rutile TiO2 supercell (8 formula units) containing 1 oxygen vacancy and 2 Ga substituting for Ti, lowest-energy configuration found, zero stress, space group P1 by r2SCAN+rVV10 (remark: not checked against measurements) -> share of O in the valence band edge 0.98, share of Ti in the conduction band edge 0.88, share of Ga in the conduction band edge 0.06, share of O in the conduction band edge 0.06
Sn-substituted rutile TiO2 (1 Sn_Ti per 8-f.u. cell), (110)-oriented film, in-plane lattice parameters fixed to those of IrO2, space group P1 by r2SCAN+rVV10 (remark: not checked against measurements) -> share of O in the valence band edge 1, share of Ti in the conduction band edge 0.95, share of O in the conduction band edge 0.05
Hf-substituted rutile TiO2 (5 Hf_Ti per 8-f.u. cell), one quasi-random cell, stress-free, space group Imm2 by r2SCAN+rVV10 (remark: not checked against measurements) -> share of O in the valence band edge 0.99, share of Ti in the conduction band edge 0.82, share of Hf in the conduction band edge 0.09, share of O in the conduction band edge 0.09
anatase TiO2, (001) film at +0.5% biaxial strain, space group I41/amd by r2SCAN+rVV10 (remark: not checked against measurements) -> share of O in the valence band edge 0.97, share of Ti in the conduction band edge 0.98
rutile TiO2 supercell (8 formula units) containing 1 oxygen vacancy and 2 Y substituting for Ti, most stable of the arrangements considered, (110) epilayer, +2% equibiaxial strain, symmetry Imm2 by r2SCAN+rVV10 (remark: not checked against measurements; for one orientation of the dopants) -> share of O in the valence band edge 0.99, share of Ti in the conduction band edge 0.93, share of O in the conduction band edge 0.05
anatase-type TiO2 containing 1 oxygen vacancy and 2 Ti-site Sc for every 8 formula units, lowest-energy configuration found, zero stress, space group P1 by r2SCAN+rVV10 (remark: not checked against measurements; the anatase cell is probably only metastable; the anatase cell is partly reconstructed) -> share of O in the valence band edge 0.94, share of Ti in the conduction band edge 0.95, share of O in the conduction band edge 0.05
layered Ruddlesden-Popper perovskite Sr5Ti4O13, (001) film at -0.5% biaxial strain, space group Ccce by r2SCAN+rVV10 (remark: not checked against measurements) -> share of O in the valence band edge 0.98, share of Ti in the conduction band edge 0.95
TiO2/HfO2 superlattice (rutile phase, (100) stacking), layer thicknesses of 1 and 3 cation planes, stress-free P2 structure by r2SCAN+rVV10 (remark: not checked against measurements) -> share of O in the valence band edge 0.99, share of Ti in the conduction band edge 0.79, share of Hf in the conduction band edge 0.11, share of O in the conduction band edge 0.10
rutile-phase TiO2 doped substitutionally with 1 In in place of Ti and interstitially with 1 H per 8 formula units, lowest-energy configuration found, zero stress, space group P1 by r2SCAN+rVV10 (remark: not checked against measurements) -> share of O in the valence band edge 0.98, share of Ti in the conduction band edge 0.95, share of O in the conduction band edge 0.05
perovskite polymorph of CaTiO3, Pnma phase, (110) film biaxially strained by -2% by r2SCAN+rVV10 (remark: not checked against measurements) -> share of O in the valence band edge 0.96, share of Ti in the conduction band edge 0.94
SrTiO3 perovskite with 2 Ta on Ti sites and 1 strontium vacancy per 4 f.u., lowest-energy configuration found, zero stress, space group C2 by r2SCAN+rVV10 (remark: not checked against measurements; its symmetry isn't settled) -> share of O in the valence band edge 0.98, share of Ti in the conduction band edge 0.64, share of Ta in the conduction band edge 0.29
rutile TiO2 with 2 Al for Ti and 1 O vacancy in 12 formula units, lowest arrangement found, stress-free, space group Pm by r2SCAN+rVV10 (remark: not checked against measurements) -> share of O in the valence band edge 0.98, share of Ti in the conduction band edge 0.95, share of O in the conduction band edge 0.05
rutile TiO2 supercell (8 formula units) containing 1 oxygen vacancy and 2 Al substituting for Ti, lowest-energy config. found, fully strained (101) epi film on RuO2, SG P1 by r2SCAN+rVV10 (remark: not checked against measurements) -> share of O in the valence band edge 0.98, share of Ti in the conduction band edge 0.89, share of O in the conduction band edge 0.09
anatase TiO2 with 2 In for Ti and 2 interstitial H in 8 formula units, lowest arrangement found, stress-free, space group P1 by r2SCAN+rVV10 (remark: not checked against measurements) -> share of O in the valence band edge 0.97, share of Ti in the conduction band edge 0.98
perovskite polymorph of LaScO3, (001)-oriented film under -3% biaxial strain, space group P21/m by r2SCAN+rVV10 (remark: not checked against measurements) -> share of O in the valence band edge 0.96, share of Sc in the conduction band edge 0.58, share of La in the conduction band edge 0.37, share of O in the conduction band edge 0.05
perovskite SrTiO3 with 1 Ti replaced by Hf in a supercell of 4 formula units, biaxially strained (111) film, ε = +2%, space group P1 by r2SCAN+rVV10 (remark: not checked against measurements; for one orientation of the dopants) -> share of O in the valence band edge 0.97, share of Ti in the conduction band edge 0.89, share of O in the conduction band edge 0.09
rutile TiO2 supercell (16 formula units) containing 1 oxygen vacancy and 2 Al substituting for Ti, coherent (110) epitaxy on IrO2, most stable of the configurations tested, Cm by r2SCAN+rVV10 (remark: not checked against measurements; the rutile cell can't hold a distortion that may lower it; for one orientation of the dopants) -> share of O in the valence band edge 0.99, share of Ti in the conduction band edge 0.93, share of O in the conduction band edge 0.06
anatase-type TiO2 containing 1 oxygen vacancy and 2 Ti-site Y for every 16 formula units, lowest-energy configuration found, zero stress, space group P1 by r2SCAN+rVV10 (remark: not checked against measurements; the anatase cell is probably only metastable) -> share of O in the valence band edge 0.95, share of Ti in the conduction band edge 0.96
rutile-phase TiO2 doped substitutionally with 1 Al in place of Ti and interstitially with 1 H per 8 formula units, lowest-energy config. found, fully strained (101) epi film on IrO2, SG P1 by r2SCAN+rVV10 (remark: not checked against measurements; for one orientation of the dopants) -> share of O in the valence band edge 0.96, share of Ti in the conduction band edge 0.95, share of O in the conduction band edge 0.05
rutile TiO2 with 1 Sr for Ti and 2 interstitial H in 8 formula units, lowest arrangement found, stress-free, space group Cm by r2SCAN+rVV10 (remark: not checked against measurements; the rutile cell is partly reconstructed) -> share of O in the valence band edge 0.98, share of Ti in the conduction band edge 0.96
perovskite BaTiO3 with 2 interstitial H and 1 Ba vacancy in 8 formula units, lowest arrangement found, stress-free, space group P1 by r2SCAN+rVV10 (remark: not checked against measurements) -> share of O in the valence band edge 0.99, share of Ti in the conduction band edge 0.92, share of O in the conduction band edge 0.07
La/Sc co-substituted Sr3Ti2O7 (Ruddlesden-Popper phase, 2 La replacing Sr and 2 Sc replacing Ti in 2 f.u.), stress-free P-1 cell, most stable atomic arrangement found by r2SCAN+rVV10 (remark: not checked against measurements) -> share of O in the valence band edge 0.94, share of Ti in the conduction band edge 0.71, share of Sc in the conduction band edge 0.16, share of O in the conduction band edge 0.06
anatase TiO2:Al,V (1 Al and 1 V at Ti sites, 8-formula-unit cell), lowest-energy configuration found, zero stress, space group P2 by r2SCAN+rVV10 (remark: not checked against measurements) -> share of O in the valence band edge 0.96, share of V in the conduction band edge 0.74, share of Ti in the conduction band edge 0.13, share of O in the conduction band edge 0.12
perovskite polymorph of BaTiO3, pseudomorphic (111) layer on SrRuO3, R3m symmetry by r2SCAN+rVV10 (remark: not checked against measurements) -> share of O in the valence band edge 0.99, share of Ti in the conduction band edge 0.91, share of O in the conduction band edge 0.07